First-principles data

GGA-PBEsol run on P substituting for W at the coincidence interface of tetragonal WSi2(110) with Si-terminated 3C-SiC(111), one solute atom per 0.71 nm², matched at 4:9 surface cells, rotated by 0.2°, SiC strained by -1.7% and -2.5% (remark: not checked against measurements; an idealized interface, with no sites tried inside the SiC) finished: minimum segregation energy over all sites, relative to a substitutional site in bulk WSi₂ (negative if bound) = -2.76 eV
r2SCAN+rVV10 run on WCl6 adsorbed on amorphous SiO2 with 4.1 OH per nm², coverage 0.69 per nm², intact (remark: one small patch, and a learned potential made the glass; the surface is metastable, as it has a lower form) finished: adsorbate net charge from Bader analysis = 0.03 e, adsorption-induced vacuum level shift = -0.07 eV
r2SCAN on r2SCAN+rVV10 geometries run on clean (001) face of TiSi₂ in the C54 structure, surface Ti atom (bonded to 7 Si, and to O and C of the adsorbate; level with the adsorbate-free surface's top heavy atom; one of 2 alike) beside intact adsorbed W(CO)6, coverage 0.64 per nm² (remark: the thin slab distorts; the surface is metastable, as it has a lower form; at best metastable, as a reacted form is lower) finished: initial-state Bader charge of Ti (no core hole) = 1.47 e, Ti Bader charge (core-hole state, incl. hole charge) = 1.06 e, spread of the Ti 2p3/2 initial-state shifts across like atoms (highest minus lowest) = 0.18 eV
PBEsol at r2SCAN's lattice run on monoclinic HfO₂ (P2₁/c), Be(Hf), charge -2, C1 symmetry finished: average Be–O bond length over 3 bonds to the defect Be = 1.561 Å
harmonic transition-state theory on RPBE//rev-vdW-DF2 run on the reaction cyclo[CCCH2CHCHCHCHCH]* → CH2CHCHCHCHCHCC* on Cu(111) finished: decadic logarithm of the forward rate coefficient in s⁻¹ at 200 °C = 9.3, decadic logarithm of the forward rate coefficient in s⁻¹ at 300 °C = 10.2, decadic logarithm of the forward rate coefficient in s⁻¹ at 400 °C = 10.8, log10 of the reverse rate coefficient in s⁻¹ at 300 °C = 8.2
harmonic transition-state theory on RPBE//rev-vdW-DF2 run on SiClF₃* → SiClF₂* + F* step on the Si-terminated PtSi(011) slab (axes b < a < c) finished: log10 of the reverse reaction rate per site in s⁻¹ at unit coverages and 300 °C = -6.2, log10 of the reaction probability per incident gas molecule at 300 °C = -14.4
r2SCAN+rVV10 run on 2H-WSe₂, Ce(W) (remark: this charge state isn't settled) finished: shortest Ce–Se bond length, q = 0 = 2.74 Å, Ce dopant offset from the lattice site at q = 0 = 0.01 Å
optB88-vdW//rev-vdW-DF2 run on CH₃CH₂CH₂(ads) → CH₃CHCH₂(ads) + H(ads) on hexagonal MoSi₂(101̄1) (Si termination) (remark: the same calculation in rev-vdW-DF2 missed its lab check; the surface itself rearranges; the barrier may be too low, as DFT didn't follow the whole path) finished: reaction barrier measured from the adsorbed reactant = 1.33 eV